HSE06 run on AlN (aluminium nitride), Ga_Al–Vac_N center, charge -2, spin 1/2, about Cs symmetry, nucleus: Al with 3 N at 1.99 to 2.01 Å, with the most spin (remark: the isotropic part lacks core polarization) finished: ²⁷Al principal hyperfine constant A_ii (smallest in magnitude) = 45.3 MHz, intermediate-magnitude principal value of the ²⁷Al hyperfine tensor = 65.6 MHz, largest-magnitude principal value of the ²⁷Al hyperfine tensor = 93.1 MHz